Simulation summary

Nb$_4$CN$_3$ (space group Pm$\bar{3}$m, #221) | r²SCAN | modulus of elasticity in shear 160 GPa | Young's modulus 411 GPa